Simulation summary

rev-vdW-DF2 gives Ni-site Cu (Cu_Ni) in theophrastite (H2NiO2) (1 out of 9) an a of 3.150 angstrom, a lattice parameter c of 4.442 angstrom, an average bond length at the dopant site (6 nearest neighbors) of 2.113 angstrom and a ΔV_atom/V_atom of 0.385 %. DFT (r2SCAN) gives HfZr2AlC4 (Pmmm) an a of 3.274 angstrom, a lattice constant b of 4.612 angstrom and a lattice parameter c of 6.509 angstrom.